Simulation summary

compound, space group, case, method, remark, result, measured
monoclinic Pd8Al2Sb, C2/m, "(100) face, 13.2 Å film", HSE06, -, calculated band gap 0.00 eV, -
orthorhombic TiBi2, Fddd, "(010) face, 7.6 Å film", r2SCAN, -, density of states within about 0.2 eV of the Fermi level 0.691 states/eV per atom, -
Bi2Sb4S4Te5, -, "Ge substituting for Bi (next to 2 S and 4 Te) in a sheet, 1 in 4", PBEsol, -, work function 5.11 eV, -
Ca2SnGeTe4, P2/m, "Ga substituting for Sn, 1 in 4", HSE06, -, substitution energy 0.65 eV, -
hexagonal ZrPo, P63/mmc, "(10-10) face, 16.3 Å film", BEEF-vdW, -, work function 3.80 eV, -
Ti3As, I-4, -, PBEsol, -, density of states within about 0.4 eV of the Fermi level 0.903 states/eV per atom, -
rhombohedral La4InGa2, R-3m, -, LDA, -, density of states within about 0.4 eV of the Fermi level 0.956 states/eV per atom, -
monoclinic ordered WGe0.5Si1.5, P21/m, "Al substituting for Ge (Al_Ge), 1 in 4", r2SCAN+D3(BJ)-ATM, -, density of states within about 0.4 eV of the Fermi level 0.199 states/eV per atom, -
rhombohedral Mn3FeSi4, R3, "neutral vacancy on the Fe sublattice (V_Fe), 32-atom cell, from the pure elements", rSCAN, doubtful: it includes the strain energy of another functional's geometry, formation energy 1.50 eV, -
hexagonal Ca3InN3, P63/m, "(0001) face, 10.0 Å film", r2SCAN+SOC, -, surface energy 0.63 J/m², -
Sc4RhNi2, R-3m, "neutral Ni interstitial, 28-atom cell", r2SCAN, -, largest shift of a host atom 0.037 Å, -
monoclinic AgCu2O4, C2/c, "Pt substituting for Cu (Pt_Cu), 1 in 8", PBEsol, -, density of states within about 0.4 eV of the Fermi level 0.397 states/eV per atom, -
tetragonal NbZn2Al, P4/mmm, "neutral vacancy on the Nb sublattice (V_Nb), 32-atom cell", PBEsol, -, density of states within about 0.4 eV of the Fermi level 0.246 states/eV per atom, -
monoclinic In4Al4N2As5P, Cm, -, PBEsol, -, formation energy -0.25 eV per atom, -
trigonal LiNi2Cu9, P-3m1, -, SevenNet-l3i5 (machine-learned potential), -, shear modulus (Hill average) 47.75 GPa; Young's modulus (Hill average) 128.1 GPa; highest zone-centre vibration of the computed cell 473.9 cm⁻¹; energy of mixing from LiCu3 and NiCu3 in the Pm-3m structure -17.46 meV/atom; Poisson's ratio (Hill average) 0.341; longitudinal speed of sound in a polycrystal 4.882 km/s, -
orthorhombic diindium pentatelluride, Cmc21, -, rev-vdW-DF2, -, formation energy -0.19 eV per atom, "In2Te5 (phase not stated): formation enthalpy -175.3 kJ/mol, or -0.2596 eV/atom (298.15 K)"
tetragonal Mg9In4, I4/m, "neutral vacancy on the Mg sublattice (V_Mg) (site 1 of 3), 39-atom cell, Mg-rich", PBEsol, doubtful, formation energy 0.75 eV, -
hexagonal Mn5Ir, P-62m, -, MACE-MPA-0 (machine-learned potential), -, shear modulus (Hill average) 93.02 GPa; Young's modulus (Hill average) 237.9 GPa; elastic constant C11 346.5 GPa; elastic constant C12 138.0 GPa; elastic constant C13 75.39 GPa; elastic constant C33 348.7 GPa, -
triclinic Al3Ga3P5As, P1, -, PBEsol, -, bulk modulus 83 GPa, -
half-Heusler NaCdAs, -, "(110) face, 13.8 Å film", HSE06, doubtful: it includes the strain energy of another functional's geometry, surface energy 0.36 J/m², -
trigonal Hf2Zr3N4, P-3m1, "(10-10) face, 11.1 Å film", r2SCAN, -, work function 3.60 eV, -
PbSnSTe, P21/m, "(010) surface, 4.3 Å film", HSE06, -, ionization energy 5.08 eV, -
monoclinic Ca3Ir2B, C2/c, "(100) face, 4.5 Å film", PBEsol, -, surface energy 1.01 J/m², -
ScCu3Ga2, P63/mmc, "Mn substituting for Sc, 1 in 6", r2SCAN, -, density of states within about 0.4 eV of the Fermi level 0.354 states/eV per atom; spin polarisation near the Fermi level -0.51 %; net spin moment of the cell 4.034 μB; largest spin moment on one atom 4.163 μB, -